First-principles data

| formula | symmetry | case | theory | result |
|---|---|---|---|---|
| Pd2Pt6Si | Immm | -1.5% uniaxial strain along [010], other dimensions held | DFT-r2SCAN | avg. NN distance r_NN 2.670 Å; min. Si–1NN distance 2.662 Å; distance from silicon to the furthest atom in its first coordination sphere 2.741 Å |
| NaAg₂ScCl₆ | R3, #146 | - | DFT-PBEsol | crystallographic density D_x 3.561 g cm⁻³; avg. NN distance r_NN 2.533 Å; length of lattice vector a 6.677 Å; cell parameter along the c axis 17.99 Å; mean bond length between the Sc site and its 6 nearest neighbours 2.485 Å |
| Ti₇InN₂ | Fm3̄m, #225 | - | DFT-HSE06 | calculated VBM–CBM gap 0.00 eV |
| La6Sn3S2 | I4/mmm | - | DFT-HSE06 | calculated VBM–CBM gap 0.00 eV |